r2SCAN meta-GGA gives NbPd4Pt4 (I4/mmm, No. 139) a mean Bader charge (Nb) of 1.74 e, a mean Bader charge (Pd) of -0.04 e and a mean Bader charge (Pt) of -0.39 e.

r2SCAN meta-GGA predicts that La2MgIr2 (C2/c, No. 15) has a mean interband ε2 from 800 to 2500 nm of 31.

r2SCAN+rVV10 predicts that Ba3In2As4 (Pnnm, No. 58) has a mean electron effective mass of 0.14 m_e.

r2SCAN meta-GGA predicts that La2CuPN (P2_1/m, No. 11) has a mean interband ε2 from 800 to 2500 nm of 13.

r2SCAN meta-GGA predicts that Ta3NbC (C2/m, No. 12) has a resistivity times mean free path along worst axis of 25.9 ×10⁻¹⁶ Ω m².

r2SCAN meta-GGA predicts that ScPdAgIn (F-43m, No. 216) has an electrons per atom (filled shells, Sc 3d) of 1.8, a band centre from the Fermi level (filled shells, Sc 3d) of -2.20 eV, an electrons per atom (filled shells, Pd 4d) of 9.3, a band centre from the Fermi level (filled shells, Pd 4d) of -3.21 eV, an electrons per atom (filled shells, Ag 4d) of 9.7 and a band centre from the Fermi level (filled shells, Ag 4d) of -5.55 eV.

HSE06 hybrid DFT gives C17H13N3O (P-1, No. 2) a calculated band gap of 3.15 eV.

r2SCAN+rVV10 gives IrNb3S8 (C2/c, No. 15) a bulk modulus of 46 GPa.

r2SCAN+U+rVV10 predicts that CsMn2Br6 (C2/m, No. 12) has an effective density of valence states at 300 K of 4.7e+20 per cm³, a distance to the next valence band of its spin of 0.00 eV and a distance to the valence top of the other spin of 0.62 eV.

r2SCAN+U gives Sr3Fe2O8 (R-3m, No. 166) a nearest neighbours (Fe–O) of 1.70 Å and a nearest neighbours (Sr–O) of 2.41 Å.

r2SCAN meta-GGA predicts that DyNi4Si (Cmmm, No. 65) has an interband ε2 (3 eV) of 9.1 and an interband ε2 (5 eV) of 6.1.

HSE06 hybrid DFT predicts that BaBeH4 (P4_2/nmc, No. 137) has a calculated least direct gap of 4.17 eV and a calculated band gap with spin-orbit coupling of 4.10 eV.

r2SCAN meta-GGA predicts that Sc2Rh2O7 (Fd-3m, No. 227) has a states at the Fermi level of 0.25 per eV per atom.

r2SCAN+U+rVV10 gives Tl5MnBr8 (C2) a mean electron effective mass of 4.70 m_e.

HSE06 hybrid DFT gives FeRuO4 (P2_1/c, No. 14) a calculated band gap of 1.34 eV.

r2SCAN+U predicts that Ni(O2)F (C222_1, No. 20) has a formation energy of -0.99 eV/atom.